Simulation summary

Q: What does DFT (PBEsol) give for La3Cs3Te5S [Cm, monoclinic]?
A: The volume is 40.1 Å³ per atom.

Q: What does r2SCAN meta-GGA give for a neutral Au-on-Mg antisite in Mg2Au2Ag [P4/mbm] (30-atom cell)?
A: The average nearest-neighbor outward relaxation at the defect site is 0.026 angstrom and the maximum displacement of a host atom from its unrelaxed position is 0.236 angstrom.

Q: What does BLYP give for a Ru substitutional on W (4-fold site) in W3La2O12 [C2/c, monoclinic] (1 in every 6 substituted)?
A: The net spin magnetic moment per cell is 2 Bohr magnetons and the largest local spin magnetic moment μ_spin is 0.993 Bohr magnetons.

Task: estimate the DFT (PBEsol) result for Ti4SnTe8 [F-43m].
Answer: volume 27.3 Å³ per atom

Task: estimate the DFT (PBEsol) result for a Cd substitutional on Mg (site 3 of 3) in AlPt3Mg2 [Cmmm, orthorhombic] (1 in every 12 substituted).
Answer: mean density of states in a window of roughly ±0.4 eV centred on E_F 0.232 states/eV per atom

Q: What does optPBE-vdW give for Ta substituting for Nb in TiNbAl2 [P4/mmm] (1 in 8)?
A: The substitutional energy is 0.21 eV.

Q: What does DFT (PBEsol) give for the (001) surface of FeCr2S4 [C2/m] (15.3 Å film) (remark: doubtful)?
A: The mean density of states in a window of roughly ±0.2 eV centred on E_F is 0.645 states/eV per atom, the spin polarization near the Fermi level is 8.98 % and the largest local spin magnetic moment μ_spin is 2.529 Bohr magnetons.

Task: estimate the DFT (PBEsol) result for a thin (010)-oriented layer of Ru2Si (about 8 Å thick, with palladium in place of the outermost ruthenium).
Answer: mean density of states in a window of roughly ±0.2 eV centred on E_F 0.587 states/eV per atom